{"compound": "Au (gold)", "space_group": "#225", "system": "isolated 0.71 nm thick (111) slab, 3 ML, T = 300 K, I ∥ [10-1]", "method": "PBEsol on rescaled r2SCAN geometries", "remark": "not checked against measurements", "width-normalized ballistic conductance [G₀/nm]": 9.10, "Sharvin conductance per unit cross section G_Sh/A [×10¹⁵ S/m²]": 0.998, "per-area ballistic conductance ratio (G/A)/(G/A)_bulk": 1.09, "electrical conductivity normalized to the bulk value for the same constant relaxation time": 1.06}
{"compound": "F atom elimination from CF3CHF upon gas-phase electron capture to leave the CF3CH⁻ anion", "system": "parent molecule: 1,2,2,2-tetrafluoroethyl radical", "method": "PBE0-D3(BJ)//ωB97X-D3(BJ)", "remark": "not checked against measurements", "thermochemical threshold E_th(0 K) [eV]": 3.27}
{"compound": "a Ga dangling bond (backed by three N) near the interface of Al2O3 on Al0.25Ga0.75N(0001)", "system": "0.9 Å into the Al0.25Ga0.75N from interface 1, the Ga face, (0001), of Al0.25Ga0.75N against Al2O3, total charge 0, reaction: Ga• + H2 → Ga-H + H", "method": "r2SCAN+rVV10", "remark": "one path at one site in one model; not checked against measurements", "forward barrier height [eV]": 0.62, "energy of the transition state relative to the final state [eV]": 0.07, "reaction energy, ΔE [eV]": 0.55}
{"compound": "a-InGaZnO (In:Ga:Zn = 3:2:1)", "system": "Ga atom (bonded to 4 O at 1.81 to 1.88 Å) (the lower in coupling of 2 such), pristine structure from quench run 2", "method": "r2SCAN", "remark": "such values missed their lab check; a learned potential made the glass", "gallium-71 quadrupolar coupling C_Q [MHz]": 11.7, "quadrupolar asymmetry parameter η_Q": 0.85}
{"compound": "GaN (gallium mononitride)", "system": "Ga-site Ge paired with N-site P, charge +1, atom: P with 1 Ge at 2.18 Å and 3 Ga at 2.22 to 2.23 Å, part of the defect", "method": "HSE06 ΔSCF on r2SCAN geometries", "remark": "such values missed their lab check, which had only other elements", "P 2p core-level binding energy shift relative to substitutional P on the Ga site in charge state +2 [eV]": -5.37}
{"compound": "model 2 of the a-SiO2/a-InGaZnO4 interface with a nearby O vacancy and added H", "system": "at a depth of 1.8 Å in amorphous SiO2 from interface 2", "method": "HSE06", "remark": "one site in one model; the passivant doesn't stay bonded at the defect; its depth differs with its charge; not checked against measurements", "H dissociation energy to interstitial H 5.0 Å into a-SiO2, E_F at the VBM of a-InGaZnO4 [eV]": 0.26, "binding energy relative to interstitial H 5.0 Å into amorphous SiO2, bound positive, midgap Fermi level of amorphous InGaZnO4 [eV]": 0.26}
{"compound": "amorphous TiO2 with 4.1 OH per nm²", "system": "reaction O-H* + HfCpCl3 → O-Hf(C5H5)Cl2* + HCl (HfCpCl3 = trichloro(cyclopentadienyl)hafnium), 1.46 nm² cell, gas at 10 Pa", "method": "transition-state theory on r2SCAN+rVV10", "remark": "this method missed its lab check on sticking probabilities; one patch of a glass that a learned potential made; with estimated vibrations", "log10 of the net rate per site in s⁻¹ at 150 °C, ignoring competing reactions": 4.1, "log10 of the net rate per site in s⁻¹ at 250 °C, ignoring competing reactions": 4.1, "log10 of the net rate per site in s⁻¹ at 350 °C, ignoring competing reactions": 4.1, "log10 of the net rate per site in s⁻¹ at 450 °C, ignoring competing reactions": 4.0}
{"compound": "gaseous Ni(N2)", "system": "name: (dinitrogen)nickel", "method": "ωB97M-V//ωB97X-D3(BJ)", "singlet–triplet electronic energy gap (E_T − E_S) [eV]": 0.25}
{"compound": "F-terminated α-quartz SiO2(0001) (9.7 F/nm²)", "system": "etch step (*O)SiF3 + COF2(g) → *OCOF + SiF4(g) (COF2 breaking the last Si-O back bond; once the site has reacted with 1 HF), simulation box with 1.44 nm² in-plane area", "method": "r2SCAN+rVV10", "remark": "not checked against measurements", "reactant adsorption energy (negative if bound) [eV]": -0.30, "reaction energy from separated reactants to separated products [eV]": -0.22, "reaction energy before product desorption (relative to isolated reactants) [eV]": -0.55, "energy required to desorb the volatile reaction product [eV]": 0.34}
{"compound": "amorphous In-Ga mixed oxide with a molar In-to-Ga ratio of 3:1", "system": "108 O atoms, pristine structure from quench run 4", "method": "r2SCAN", "remark": "not checked against measurements; a learned potential made the glass", "mean O 1s core-level binding-energy shift in the initial-state approximation for the 23 sites coordinated by 2 In and 1 Ga, referenced to the mean of all O sites [eV]": -0.13, "mean O 1s core-level binding-energy shift in the initial-state approximation for the 5 sites coordinated by 2 In and 2 Ga, referenced to the mean of all O sites [eV]": 0.32, "mean O 1s core-level binding-energy shift in the initial-state approximation for the 17 sites bonded to 3 In, with respect to the mean of all O sites [eV]": -0.18, "mean O 1s core-level binding-energy shift in the initial-state approximation for the 26 sites coordinated by 3 In and 1 Ga, referenced to the mean of all O sites [eV]": 0.15, "mean O 1s core-level binding-energy shift in the initial-state approximation for the 26 sites bonded to 4 In, with respect to the mean of all O sites [eV]": 0.05, "mean O 1s core-level binding-energy shift in the initial-state approximation for the 9 sites coordinated by 1 In and 2 Ga, referenced to the mean of all O sites [eV]": -0.17}
{"compound": "erbium-doped AlN, hexagonal BN-like polymorph with planarity enforced, 50% cation-site doping", "system": "zero pressure, one Al24Er24N48 SQS", "method": "PBEsol", "remark": "not checked against measurements", "unit-cell parameter a [Å]": 3.624, "c-axis lattice parameter [Å]": 4.619}
{"compound": "RhAl (CsCl prototype), Σ3 (112)[1-10] symmetric tilt grain boundary, Si on Al site", "system": "1 solute atom per 0.87 nm²", "method": "RPBE", "remark": "not checked against measurements", "change in Griffith work of interfacial separation per solute atom (Rice-Wang, negative if embrittling), solute at the energetically preferred site on either fracture surface [eV]": -0.56}
{"compound": "SiH3F(a) → SiH2F(a) + H(a) on the Ir(111) facet", "method": "RPBE//rev-vdW-DF2", "remark": "it probably has a faster way to split; no saddle, as the path falls straight to the products; a reactant or product has no intact minimum; further bonds break past the saddle", "barrier along the proposed path, relative to the gas-phase reactant [eV]": -1.82}
{"compound": "Al0.25Ga0.75N/Si3N4 heterostructure formed on the polar surfaces of Al0.25Ga0.75N", "system": "N atom (bonded to 3 Si at 1.76 to 1.82 Å; 3.3 Å from the defect's centre; 1.5 Å into the amorphous Si3N4 from the interface at the N face (000-1) of Al0.25Ga0.75N) at an N vacancy (charge +1; 1.4 Å into the amorphous Si3N4 from the interface at the N face (000-1) of Al0.25Ga0.75N) in a stack", "method": "r2SCAN ΔSCF on HSE06 geometries", "remark": "atoms' shifts narrowly missed their lab check; one small model of the interface; atoms move off their sites; includes this model's interface dipole", "N 1s core-level shift (CLS) from the mean binding energy inside the Al0.25Ga0.75N in the absence of the defect [eV]": 0.62}
{"compound": "the gas-phase dissociative electron attachment e⁻ + Ir(NMe2)2 → Ir(NMe2)⁻ + NMe2", "method": "ωB97M-V//ωB97X-D3(BJ)", "remark": "not checked against measurements", "thermochemical threshold E_th(0 K) [eV]": 2.47}
{"compound": "wurtzite ZnO", "space_group": "P63mc", "system": "P on O's site, charge 0, spin 1/2, about C1 symmetry, nucleus: Zn with 3 O at 1.95 to 1.98 Å and 1 P at 2.29 Å, 2.29 Å from the atom with the most spin", "method": "PBEsol on HSE06 geometries", "⁶⁷Zn quadrupolar coupling constant C_Q [MHz]": 14.6, "integrated spin magnetization in the atom's Voronoi volume [electrons]": 0.052}
{"compound": "free-standing ZrO2 slab (parent phase: monoclinic P21/c, orientation: (010), cation layers: 6)", "system": "with 2 adsorbed HCl per face in a 27 Å² surface unit cell", "method": "r2SCAN+rVV10", "remark": "not checked against measurements", "⟨M–OH⟩ bond length for surface OH shared by 2 metal centers [Å]": 2.10, "Bader group charge averaged over surface OH species with 2-fold cation coordination [e]": -0.66}
{"compound": "aqueous reaction H2O + H10N6OSi4 (SMILES O[Si]12N[SiH]3N[SiH](N[SiH](N3)N1)N2) → H12N6O2Si4 (SMILES N[SiH]1N[SiH]2N[SiH](N1)N[Si](O)(O)N2)", "system": "pure water as a continuum only, non-dissociated solutes at 1 mol/L", "method": "LC-ωPBE-D3(BJ)/SMD//B3LYP-D4", "remark": "checked against only a few measurements", "Δ_rG(25 °C) [kJ/mol]": -83.0}
{"compound": "oxygen vacancy (V_O) in amorphous indium gallium zinc oxide with In:Ga:Zn = 2:1:1", "system": "independent structural model 5 with 171 atoms", "method": "HSE06", "remark": "a learned potential made the glass; not checked against measurements; the RPA puts such levels lower in energy; corrected for the glass's own relaxation", "energy of the conduction band minimum relative to the (+2/0) transition level, between each charge state's most favourable site [eV]": 0.06}
{"compound": "Rh(111) with a single adatom", "system": "reaction RhCl2* + PMe3(g) → RhCl2(PMe3)* at the added Rh atom (originally bonded to 3 Rh), periodic surface cell, 1.55 nm² in area", "method": "RPBE//r2SCAN+rVV10", "remark": "not checked against measurements; a state may be metastable; its electronic state is in doubt; r2SCAN+rVV10's magnetism here may be an artefact", "ΔE of ligand uptake [eV]": -1.20}
{"compound": "isolated system of one neutral fluorine atom and one neutral silicon atom", "system": "lowest state found, impact parameter b = 0, vs. E_cm", "method": "scalar-relativistic Hartree-Fock", "remark": "not checked against measurements", "r_min(E = 1000 eV) [Å]": 0.3301, "r_min(E = 3000 eV) [Å]": 0.199}
{"compound": "gas-phase reaction SiHMe3 → SiMe2 + CH4", "method": "transition-state theory on CCSD(T)//PBE0-D3(BJ)", "remark": "not checked against measurements", "common logarithm of the unimolecular rate coefficient in the high-pressure limit (s⁻¹), 200 °C": -21.2, "common logarithm of the unimolecular rate coefficient in the high-pressure limit (s⁻¹), 300 °C": -15.1, "common logarithm of the unimolecular rate coefficient in the high-pressure limit (s⁻¹), 400 °C": -10.8}
{"compound": "atomic argon (one atom) on free-standing perfect graphene", "method": "r2SCAN+rVV10", "remark": "bonds of the sheet break open", "ΔZPVE at the translocation transition state (free gas as reference) [eV]": 0.047}
{"compound": "AlLaPt", "space_group": "#62", "system": "r2SCAN cell and atomic positions, with c > a > b", "method": "PBEsol", "areal ballistic conductance for transport normal to the (111) plane [×10¹⁵ S/m²]": 0.277}
{"compound": "4H-carborundum", "system": "Si-site As paired with N at an interstitial site, 4H polytype, charge +1, spin 1/2, on the quasi-cubic site of Si, about C1 symmetry, nucleus: C with 4 Si at 1.86 to 1.89 Å, 2.81 Å from the atom with the most spin", "method": "r2SCAN on HSE06 geometries", "integrated spin magnetization in the atom's Voronoi volume [electrons]": 0.028}
{"compound": "the reaction NH2N* → NHN* + H* on N-terminated ε-TaN(10-11)", "method": "harmonic transition-state theory on r2SCAN+rVV10//rev-vdW-DF2", "remark": "the same calculation in rev-vdW-DF2 missed its lab check on barriers", "log₁₀ of the forward rate constant k_f (s⁻¹) at 200 °C": 3.8, "log₁₀ of the forward rate constant k_f (s⁻¹) at 300 °C": 5.3, "log₁₀ of the forward rate constant k_f (s⁻¹) at 400 °C": 6.4, "log10 k_b (s⁻¹ per site, unit coverages) at 300 °C": -7.0}
{"compound": "MoF6 adsorbed on bare β-Mo2N(001)", "system": "coverage 0.69 per nm², intact", "method": "rev-vdW-DF2", "remark": "the same calculation in r2SCAN+rVV10 missed its lab check; partly dissociated, with a bond stretched by over 18%; the surface is metastable, as it has a lower form", "binding energy to the surface (negative if bound) [eV]": -3.73}
{"compound": "isolated system of one neutral sulfur atom and one neutral zinc atom", "system": "pair energy minus the sum of the isolated-atom energies, lowest state found", "method": "scalar-relativistic MP2", "remark": "not checked against measurements", "interaction potential at an internuclear distance of 1.8 Å [eV]": -0.951, "interaction potential at an internuclear distance of 2 Å [eV]": -1.570}
{"compound": "gaseous Sc(OMe)2⁺", "system": "singlet, cation of: dimethoxoscandium", "method": "ωB97X-D3(BJ)", "distance between the central Sc atom and a coordinating O atom [Å]": 1.791, "oxygen–scandium–oxygen angle [deg]": 120}
{"compound": "gaseous NiCl(OH)", "system": "name: chloro(hydroxo)nickel", "method": "CCSD(T)//ωB97X-D3(BJ)", "remark": "not checked against measurements", "vertical ionization potential [eV]": 11.10, "IP_ad [eV]": 11.05, "vertical first electron affinity [eV]": 2.20, "adiabatic electron affinity E_ea [eV]": 2.38, "first VDE of the corresponding monoanion [eV]": 2.61}
{"compound": "isolated system of one neutral copper atom and one neutral tin atom", "system": "lowest electronic state found, unrestricted calculation", "method": "scalar-relativistic r2SCAN", "net unpaired electron count at an internuclear distance of 0.7 Å": 1, "net unpaired electron count at an internuclear distance of 0.8 Å": 1, "net unpaired electron count at an internuclear distance of 0.9 Å": 1, "net unpaired electron count at an internuclear distance of 1 Å": 1, "net unpaired electron count at an internuclear distance of 1.1 Å": 3, "net unpaired electron count at an internuclear distance of 1.2 Å": 3}
{"compound": "aniline adsorbed on W(110), with half a layer of O in threefold hollows (2×1)", "system": "molecular adsorption, coverage 0.88 nm⁻²", "method": "vdW-DF2", "remark": "not checked against measurements", "binding energy to the surface (negative if bound) [eV]": -0.98}